Simulation summary

formula & space group & case & method & remark & computed band gap E$_{g}$ [eV] \\
\hline
LiAgIn$_{2}$Se$_{4}$ & I$\bar{4}$ & +2% (100) biaxial strain, out-of-plane dimension fixed & r²SCAN & - & 1.2 \\
Cu2HgZrS2Te2 & C2 & - & HSE & - & 1.0 \\
PtIrRuMo$_3$ & No. 38 & +2.4% uniaxial strain along [001] & revTPSS & - & 0.0 \\
ZrTiSSe3 & Pm & +1.5% uniaxial strain along [001], other dimensions held & OFR2 & doubtful: the gap is so narrow that the bands may be crossed or inverted & 0.0 \\
Cd$_{2}$Sn$_{2}$ZnSe$_{5}$ & R3m & - & HSE & - & 0.0 \\
BaSr2MgTe4 & P2/m & - & MS-PBEl & - & 1.8 \\
Cs$_{2}$NbO$_{3}$F & I4mm & fixed Rb$_{2}$NbO$_{3}$F cell & DSH & - & 4.3 \\
BaCaScNbO$_{6}$ & R3 & - & GGA-PBEsol & - & 3.3 \\